Calculated properties

compound	space group	functional	average volume per atom [Å³/atom]
Cd2S7Zn5	R3m	Stillinger-Weber (force field)	21.1
Nb3MoRu2	Cmmm	HSE06	15.8
Cd7S4Se3	Imm2	r²SCAN+D4	26.5
MgInGa4S8	F-43m	MACE-MPA-0 (machine-learned potential)	20.6